First-principles data

Formula; Case; Theory; Remark; Initial-state O 1s binding-energy shift (relative to its element's mean in the defect-free film) [eV]; Initial-state O 1s binding-energy shift (relative to the same atom without the defect) [eV]
amorphous InGaZnO4 (cooled at 3 K/ps); "O atom (bonded to 3 In and 1 Zn; 3.62 Å from the defect) at interstitial H (charge -1; as a hydroxyl; nearest metals Ga at 2.5 Å, Zn at 2.5 Å, In at 2.6 Å, In at 2.6 Å and Zn at 3.3 Å)"; r2SCAN; "not checked against measurements; a learned potential made the glass; it may ionize in a larger cell; metals trap two of the electrons, and in HSE06 such forms are almost never as stable as charge +1; without the cell's charged background, about 0.2 eV higher per unit of positive charge; with the core hole its sign may differ"; 0.71; 0.01